DFT results

NH3* + Cl* → NH2* + HCl* on Mo(110) (8.9 Cl/nm² precoverage), 1.12 nm² cell
functional: r²SCAN+rVV10//rev-vdW-DF2
remark: the same calculation in rev-vdW-DF2 missed its lab check on clean surfaces' barriers; the barrier may be too high, as the path starts above the reactants' lowest state; the layer rearranges into a higher form than its reference, and a lower one may exist
reverse reaction barrier with respect to separately adsorbed products: 0.24 eV

bare Si(100), with buckled dimers (p(2×2)), O atom (bonded to C, and to Si of the surface; O-C 1.20 Å, O-surface Si 1.95 Å) of intact adsorbed Mo(CO)6, coverage 0.85 per nm²
functional: HSE06 ΔSCF on r²SCAN+rVV10 geometries
remark: its lab check passed, but had no case like this; at best metastable, as a reacted form is lower; less sure, as electrons probably drifted into a level that the hole pulls down
E_B(O 1s) (adsorbate-free surface E_vac = 0, calibrated to one experimental line): 538.66 eV

the gas-phase dissociative ionization e⁻ + MnH(CO)3 → Mn(CO)3 + H⁺ + 2 e⁻
functional: r²SCAN-D4//ωB97X-D3(BJ)
remark: not checked against measurements; a ground state's spin is unsure
0 K thermochemical limit for the reaction: 16.07 eV

H-passivated Si(001)-(2×1) with a single Ge atom in the closest equivalent top-layer position that has no bond to the reaction site, reaction H* + H* → H2(g) (recombinative desorption) at the two atoms of one dimer (Si-H and Si-H), 2.36 nm² cell
functional: rev-vdW-DF2//r²SCAN+rVV10
remark: r2SCAN+rVV10 missed its lab check on barriers
reaction barrier: 2.52 eV
reverse barrier from the adsorbed products: 0.61 eV

Co substituting for Al at the Σ3 (111)[1-10] symmetric tilt grain boundary in CsCl-type RuAl, 6.49 solute atoms per nm²
functional: DFT-LDA
Co dopant magnetic moment: 1.31 μB

amorphous TiSi with one Ti atom replaced by W, mean over sites
functional: RPBE on r²SCAN geometries
remark: not checked against measurements; a learned potential made the glass; sites were chosen for an easy hop of the host's atom
migration barrier into a neighboring Ti vacancy: 1.15 eV

a-SiO2 slab with 4.1 surface OH per nm², (diisopropylamino)silane adsorbed, 1.45 nm² cell, gas at 10 Pa
functional: transition-state theory on HSE06-D3(BJ)//r²SCAN+rVV10
remark: not checked against measurements; one patch of a glass that a learned potential made; the reference surface relaxed to a lower form; the slab has a lower form
log10 of the equilibrium site occupancy (fraction of sites) by the intact molecule at 250 °C, neglecting reactions: -5.0

amorphous oxide with a metal composition of In:Ga:Zn = 3:1:1, O atom (bonded to 3 In and 1 Zn; 3.04 Å from the defect) at an O vacancy (charge 0; the missing O was bonded to 2 In and 1 Zn; nearest metals In at 1.3 Å, In at 2.2 Å, Zn at 2.8 Å, Ga at 3.2 Å and In at 3.5 Å)
functional: HSE06 on r²SCAN geometries
remark: such values missed their lab check; a learned potential made the glass; includes a lasting rearrangement of the glass
¹⁷O QCC (C_Q): -2.53 MHz